{"formula": "monoclinic Cl4 Ta1", "sg": "C2/m, no. 12", "xc": "r2SCAN0", "calculated minimum direct energy gap [eV]": 3.16}
{"formula": "trigonal Br2 Mg1", "sg": "P-3m1, no. 164", "xc": "HSEsol", "calculated minimum direct energy gap [eV]": 5.71, "observed": "band gap = 8.2 eV"}
{"formula": "K3B6O10Br", "sg": "R3m", "xc": "SCAN", "calculated minimum direct energy gap [eV]": 5.90}
{"formula": "monoclinic B11 Li6 O22 Rb5", "sg": "C2, no. 5", "case": "at the r²SCAN equilibrium geometry", "xc": "G₀W₀@HSE06", "calculated minimum direct energy gap [eV]": 8.35}